Simulation summary

## ZnSc26N27 (Fm-3m), element: Sc
r²SCAN, with a core hole results
mean Sc 2p3/2 binding energy with a core hole: 397.92 eV
range of the Sc 2p3/2 binding energies over the sites: 0.15 eV